* SnSi7 (space group P-4m2), +1% biaxial strain in the (001) plane: TASK theoretical lowest direct band-gap energy E_dir 0.737 eV
* Y2ScGaN4 (space group Pmmm): r2SCAN+SOC theoretical lowest direct band-gap energy E_dir 0.840 eV